Q: What does transition-state theory on optB88-vdW//r²SCAN+rVV10 give for the reaction CF3COOH → O2CCF3* + H* on a-Al2O3 slab with 7.2 surface OH per nm² (in-plane cell area 1.11 nm², pressure of the gas 10 Pa) (remark: r2SCAN+rVV10 missed its lab check on sticking probabilities; one patch of a glass that a learned potential made; other bonds change too; the product can fall back, so it assumes a further step that takes 1 s; the product is barely a minimum; the slab has a lower form; with estimated vibrations)?
A: The log10 of the net turnover frequency in s⁻¹ at 150 °C, neglecting competing reactions is -2.4, the log10 of the net turnover frequency in s⁻¹ at 250 °C, neglecting competing reactions is -2.9, the log10 of the net turnover frequency in s⁻¹ at 350 °C, neglecting competing reactions is -4.7 and the log10 of the net turnover frequency in s⁻¹ at 450 °C, neglecting competing reactions is -6.0.

Task: estimate the transition-state theory on optB88-vdW//r²SCAN+rVV10 result for the reaction Ru(CO)3(tmm·H)* + H2 → RuH(CO)3(tmm·H)* + H* (with that H on an atom that held the fragment) on β-Si3N4(0001) with 6.0 OH and 6.0 NH per nm², carrying the product of O-H* + Ru(tmm)(CO)3 → O-Ru(CO)3(tmm·H)* (in-plane cell area 1.50 nm², pressure of the gas 10 Pa) (remark: not checked against measurements; the product can fall back, so it assumes a further step that takes 1 s; the slab has a lower form; with estimated vibrations).
Answer: log10 of the net turnover frequency in s⁻¹ at 150 °C, neglecting competing reactions -10.7, log10 of the net turnover frequency in s⁻¹ at 250 °C, neglecting competing reactions -10.3, log10 of the net turnover frequency in s⁻¹ at 350 °C, neglecting competing reactions -10.0 and log10 of the net turnover frequency in s⁻¹ at 450 °C, neglecting competing reactions -9.8

Task: estimate the transition-state theory on HSE06-D3(BJ)//r²SCAN+rVV10 result for the reaction O-H* + Ru(tmm)(CO)3 → O-Ru(CO)3(tmm·H)* (Ru(tmm)(CO)3 = tricarbonyl(trimethylenemethane)ruthenium) at a full inhibitor layer of acetic acid (bound by AcOH + OH* → C2H3O2* + H2O; 3.4 per nm²), less one molecule per cell, on W native oxide, modeled as a-WO3 with 4.1 OH/nm² (in-plane cell area 1.46 nm², pressure of the gas 10 Pa) (remark: not checked against measurements; from a constrained structure, not a true saddle; one patch of a glass that a learned potential made; the product can fall back, so it assumes a further step that takes 1 s; with estimated vibrations).
Answer: log10 of the net turnover frequency in s⁻¹ at 150 °C, neglecting competing reactions -7.0, log10 of the net turnover frequency in s⁻¹ at 250 °C, neglecting competing reactions -8.3 and log10 of the net turnover frequency in s⁻¹ at 350 °C, neglecting competing reactions -9.2

Task: estimate the transition-state theory on HSE06-D3(BJ)//r²SCAN+rVV10 result for the reaction O-H* + MoO2(acac)2 → O-MoO(OH)(acac)2* (MoO2(acac)2 = bis(acetylacetonato)dioxomolybdenum) on amorphous TiO2 with 4.1 OH per nm² (1.46 nm² cell, gas at 10 Pa) (remark: r2SCAN+rVV10 missed its lab check on sticking probabilities; a higher saddle may lie on the way; a lower path may exist; a lower, reacted state exists; one patch of a glass that a learned potential made; the product can fall back, so it assumes a further step that takes 1 s; with estimated vibrations).
Answer: log10 of the net turnover frequency in s⁻¹ at 150 °C, neglecting competing reactions -9.5, log10 of the net turnover frequency in s⁻¹ at 250 °C, neglecting competing reactions -7.9, log10 of the net turnover frequency in s⁻¹ at 350 °C, neglecting competing reactions -8.5 and log10 of the net turnover frequency in s⁻¹ at 450 °C, neglecting competing reactions -9.7

Task: estimate the transition-state theory on r²SCAN+rVV10 result for the reaction Mo(cht)(CO)3 → C10H7MoO3* + H* (by C-H scission; Mo(cht)(CO)3 = tricarbonyl(cycloheptatriene)molybdenum) at a full inhibitor layer of acetylacetone (enol) (bound by Hacac → C5H7O2* + ½ H2; 2.7 per nm²) on bare W(110) surface (in-plane cell area 1.48 nm², pressure of the gas 10 Pa) (remark: not checked against measurements; a product has no bond to the surface, and might desorb; with estimated vibrations).
Answer: log10 of the net turnover frequency in s⁻¹ at 150 °C, neglecting competing reactions -28.5, log10 of the net turnover frequency in s⁻¹ at 250 °C, neglecting competing reactions -23.9 and log10 of the net turnover frequency in s⁻¹ at 350 °C, neglecting competing reactions -20.8

Q: What does transition-state theory on rev-vdW-DF2//r²SCAN+rVV10 give for the reaction C4H10O3P* + H* → BuPO3H2 at a full inhibitor layer of butylphosphonic acid (bound by BuPO3H2 + OH* → PC4H10O3* + H2O; 3.3 per nm²) on amorphous HfO2 with 6.7 OH per nm² (1.19 nm² cell) (remark: r2SCAN+rVV10 missed its lab check on layers' densities and losses; an unconfirmed saddle; one patch of a glass that a learned potential made; other bonds change too; the loss may only thin the layer; with estimated vibrations)?
A: The log10 of the net turnover frequency in s⁻¹ at 150 °C, neglecting competing reactions is -20.0, the log10 of the net turnover frequency in s⁻¹ at 250 °C, neglecting competing reactions is -12.1, the log10 of the net turnover frequency in s⁻¹ at 350 °C, neglecting competing reactions is -6.8 and the log10 of the net turnover frequency in s⁻¹ at 450 °C, neglecting competing reactions is -2.9.

Task: estimate the transition-state theory on optB88-vdW//r²SCAN+rVV10 result for the reaction OctSH → C8H17S* + H* (by C-H scission; OctSH = 1-octanethiol) on bare Ru(0001) surface (in-plane cell area 1.57 nm², pressure of the gas 10 Pa) (remark: r2SCAN+rVV10 missed its lab check on sticking probabilities; assumes that the H is carried off; crowded by its periodic images; with estimated vibrations).
Answer: log10 of the net turnover frequency in s⁻¹ at 150 °C, neglecting competing reactions 3.5, log10 of the net turnover frequency in s⁻¹ at 250 °C, neglecting competing reactions 4.2, log10 of the net turnover frequency in s⁻¹ at 350 °C, neglecting competing reactions 4.2 and log10 of the net turnover frequency in s⁻¹ at 450 °C, neglecting competing reactions 4.2

Task: estimate the transition-state theory on HSE06-D3(BJ)//r²SCAN+rVV10 result for the reaction O-H* + Mo(cht)(CO)3 → O-Mo(CO)3(cht·H)* (Mo(cht)(CO)3 = tricarbonyl(cycloheptatriene)molybdenum) at a full inhibitor layer of bis(dimethylamino)dimethylsilane (bound by SiMe2(NMe2)2 + H* → SiC4H12N* + C2H7N; 2.1 per nm²) on a-SiO2 slab with 4.1 surface OH per nm² (in-plane cell area 1.45 nm², pressure of the gas 10 Pa) (remark: not checked against measurements; one patch of a glass that a learned potential made; the product can fall back, so it assumes a further step that takes 1 s; the slab has a lower form; with estimated vibrations).
Answer: log10 of the net turnover frequency in s⁻¹ at 150 °C, neglecting competing reactions -20.7, log10 of the net turnover frequency in s⁻¹ at 250 °C, neglecting competing reactions -19.4 and log10 of the net turnover frequency in s⁻¹ at 350 °C, neglecting competing reactions -18.6

Q: What does transition-state theory on r²SCAN+rVV10 give for the reaction Ru(dmbd)(CO)3 → Ru(dmbd)(CO)2* + CO* (Ru(dmbd)(CO)3 = tricarbonyl(2,3-dimethylbutadiene)ruthenium) at a full inhibitor layer of pyridine (bound by pyridine → C5H4N* + ½ H2; 4.7 per nm²), less one molecule per cell, on bare Cu(111) surface (in-plane cell area 1.48 nm², pressure of the gas 10 Pa) (remark: not checked against measurements; an unconfirmed saddle; the product can fall back, so it assumes a further step that takes 1 s; with estimated vibrations)?
A: The log10 of the net turnover frequency in s⁻¹ at 150 °C, neglecting competing reactions is -18.0, the log10 of the net turnover frequency in s⁻¹ at 250 °C, neglecting competing reactions is -15.3 and the log10 of the net turnover frequency in s⁻¹ at 350 °C, neglecting competing reactions is -14.3.

Q: What does transition-state theory on optB88-vdW//r²SCAN+rVV10 give for the reaction ZrCl4 → ZrCl3* + Cl* on clean (100) surface of TiN (in-plane cell area 1.16 nm², pressure of the gas 10 Pa) (remark: r2SCAN+rVV10 missed its lab check on sticking probabilities; the product can fall back, so it assumes a further step that takes 1 s)?
A: The log10 of the net turnover frequency in s⁻¹ at 150 °C, neglecting competing reactions is -14.6, the log10 of the net turnover frequency in s⁻¹ at 250 °C, neglecting competing reactions is -11.5, the log10 of the net turnover frequency in s⁻¹ at 350 °C, neglecting competing reactions is -9.5 and the log10 of the net turnover frequency in s⁻¹ at 450 °C, neglecting competing reactions is -8.0.

Task: estimate the transition-state theory on optB88-vdW//r²SCAN+rVV10 result for the reaction Mo(NtBu)2(NMe2)2 → Mo(NtBu)(NMe2)2* + NtBu* (Mo(NtBu)2(NMe2)2 = bis(tert-butylimido)bis(dimethylamido)molybdenum) at a full inhibitor layer of butylphosphonic acid (bound by BuPO3H2 → PC4H10O3* + ½ H2; 5.9 per nm²), less one molecule per cell, on bare Mo(110) surface (in-plane cell area 1.54 nm², pressure of the gas 10 Pa) (remark: not checked against measurements; a structure isn't fully relaxed; a surface atom is drawn up, over an unknown barrier; from a constrained structure, not a true saddle; its electronic state is in doubt; the final products' energy is unknown; the reference layer relaxed to a lower form; with estimated vibrations).
Answer: log10 of the net turnover frequency in s⁻¹ at 150 °C, neglecting competing reactions -81.8, log10 of the net turnover frequency in s⁻¹ at 250 °C, neglecting competing reactions -67.4 and log10 of the net turnover frequency in s⁻¹ at 350 °C, neglecting competing reactions -57.6

Task: estimate the transition-state theory on HSE06-D3(BJ)//r²SCAN+rVV10 result for the reaction O-[C3H9Si]* + Hf(NMe2)4 → O-Hf(NMe2)3* + [C3H9Si]NMe2 (Hf(NMe2)4 = tetrakis(dimethylamido)hafnium) at a full inhibitor layer of (dimethylamino)trimethylsilane (bound by SiMe3(NMe2) + H* → SiC3H9* + C2H7N; 2.7 per nm²), less one molecule per cell, on Mo native oxide, modeled as a-MoO3 with 4.1 OH/nm² (in-plane cell area 1.46 nm², pressure of the gas 10 Pa) (remark: not checked against measurements; a structure isn't fully relaxed; from a constrained structure, not a true saddle; its electronic state is in doubt; may be too low, as electrons probably enter the slab's coarsely sampled conduction band; one patch of a glass that a learned potential made; with estimated vibrations).
Answer: log10 of the net turnover frequency in s⁻¹ at 150 °C, neglecting competing reactions -24.6, log10 of the net turnover frequency in s⁻¹ at 250 °C, neglecting competing reactions -20.6 and log10 of the net turnover frequency in s⁻¹ at 350 °C, neglecting competing reactions -17.8